Computed values

## Nb (Im-3m, no. 229), free-standing [111] nanowire (d = 0.75 nm), 7-atom repeat unit, axial transport at 300 K
DFT (r2SCAN) results
remark: not checked against measurements; magnetic here, unlike the bulk, perhaps spuriously
ballistic conductance: 6.94 G₀
G_ballistic/A: 1.21 ×10¹⁵ S/m²
ballistic G/A as a fraction of the bulk value: 0.653
CRTA conductivity divided by the bulk value at identical τ: 0.676
G↑/(G↑ + G↓) in the ballistic limit (↑ = majority spin): 62 %

## amorphous In-Ga oxide (In:Ga = 2:1), In atom (neighbours O at 2.12, 2.12, 2.16, 2.24, 2.27 and 2.38 Å; nearest metal In at 3.18 Å; 6.56 Å from the defect) at an O vacancy holding one H (charge 0; as H on metal; the missing O was bonded to 2 In and 1 Ga; nearest metals Ga at 1.9 Å, In at 2.2 Å, In at 2.3 Å, In at 3.4 Å and In at 3.5 Å)
LAK on r²SCAN geometries results
remark: not checked against measurements; a learned potential made the glass; the isotropic part lacks core polarization; this form is never the stable one in HSE06
¹¹⁵In hyperfine tensor average (A_xx + A_yy + A_zz)/3: 56.4 MHz
principal ¹¹⁵In hyperfine coupling constant of least magnitude: 54.5 MHz
¹¹⁵In HFCC (intermediate-magnitude principal component): 54.6 MHz
¹¹⁵In HFCC (largest-magnitude principal component): 60.1 MHz

## surface reaction Ir(CH2CHCH2)(CO)2(a) → Ir(CH2CHCH2)(CO)(a) + CO(a) over Si-terminated IrSi(011) (axes b < a < c)
rev-vdW-DF2 results
remark: the barrier may be too low, as DFT didn't follow the whole path
transition-state Ir–C bond length for the bond being broken: 2.55 Å
imaginary frequency of the transition state (magnitude, rigid slab): 98 cm⁻¹
total net Bader charge of the adsorbed species in the TS geometry: -0.85 e
ΔE_ZPE‡ for the forward reaction: -0.01 eV

## low-density non-crystalline InGaZnO4 (mass density 5.53 g/cm³), Zn atom (bonded to 4 O; 2.56 Å from the defect) at an O vacancy holding two H (charge 0; as two H on metals; the missing O was bonded to 1 Ga and 2 Zn; nearest metals Zn at 1.7 Å, Ga at 2.2 Å, Zn at 2.6 Å, Zn at 3.3 Å and Ga at 3.7 Å)
DFT (r2SCAN) results
remark: not checked against measurements; a learned potential made the glass; includes a lasting rearrangement of the glass; with the core hole its sign may differ
ΔE_B(Zn 1s, initial state) with respect to the pristine-film Zn average: 0.11 eV
initial-state Zn 1s core-level binding energy shift relative to the same atom in the defect-free structure: 0.48 eV